Calculated properties

compound	functional	remark	log10 of the hole concentration in cm⁻³	EA − EV [eV]	log₁₀(compensating charge density/cm⁻³)	chemical potential excess over saturation [eV]
4H-SiC crystal grown in hydrogen (10^−1 bar, 2200 °C, anion share 1) with Al incorporated at 10^19 cm⁻³	VASP (PBEsol with hybrid band edges)	hydrogen from H2 or its compound with the anion, whichever gives it the lower chemical potential	16.63	0.354	15.56	-1.12